Simulation summary

At the PBE0-D3(BJ)//ωB97X-D3(BJ) level, the SiHI + Cl⁻ channel of DEA to gaseous SiHClI (remark: not checked against measurements) shows a thermochemical threshold at 0 K of -0.04 eV.
According to CCSD(T)//ωB97X-D3(BJ), the gas-phase dissociative ionization e⁻ + GaH2(SMe) → GaH(SMe) + H⁺ + 2 e⁻ (remark: not checked against measurements) has a thermochemical threshold at 0 K of 17.00 eV.
At the r2SCAN-D4//ωB97X-D3(BJ) level, the CF + Cl⁻ channel of DEA to gaseous CFCl (remark: not checked against measurements) shows a thermochemical threshold at 0 K of -0.08 eV.
At the r2SCAN-D4//ωB97X-D3(BJ) level, the gas-phase dissociative electron attachment e⁻ + HfH(vinyl)3 → HfH(vinyl)2⁻ (rearranged) + C2H3 (remark: not checked against measurements) shows a thermochemical threshold at 0 K of 2.89 eV.
According to CCSD(T)//ωB97X-D3(BJ), the gas-phase electron-impact dissociative ionization e + TaCl₃ → TaCl₂⁺ + Cl + 2e (remark: not checked against measurements; a ground state's spin is unsure) has a thermochemical threshold at 0 K of 12.61 eV.
According to PBE0-D3(BJ)//ωB97X-D3(BJ), the gas-phase ion-pair formation e⁻ + GaEt2Cl → GaEt2⁺ + Cl⁻ + e⁻ (remark: not checked against measurements) has a thermochemical threshold at 0 K of 6.90 eV.
According to r2SCAN-D4//ωB97X-D3(BJ), the gas-phase dissociative electron attachment e⁻ + PtOBr2 → PtBr2⁻ + O (remark: not checked against measurements; a ground state's spin is unsure) has a thermochemical threshold at 0 K of -0.25 eV.
At the ωB97M-V//ωB97X-D3(BJ) level, the electron-induced heterolytic cleavage SOCl → SO⁺ + Cl⁻ in the gas phase (remark: not checked against measurements) shows a thermochemical threshold at 0 K of 9.08 eV.